First-principles data

r2SCAN shifted to the HSE06 gap with spin–orbit coupling run on tetragonal Ba₅Bi₃F in I4/mcm finished: refractive index n (λ → ∞) = 3.39, electronic dielectric constant = 11.5, index of refraction at 589 nm = 3.37, Δn(λ → ∞) = 0.194, double refraction for 589 nm light = 0.154, photon energy at which the direct absorption coefficient reaches 1 μm⁻¹ = 0.69 eV
r2SCAN+rVV10 shifted to the HSE06 gap run on K5AuO2Te in P4/mmm finished: refractive index n (λ → ∞) = 1.81, electronic dielectric constant = 3.29, index of refraction at 589 nm = 1.88, Δn(λ → ∞) = 0.124, double refraction for 589 nm light = 0.164, photon energy at which the direct absorption coefficient reaches 1 μm⁻¹ = 2.99 eV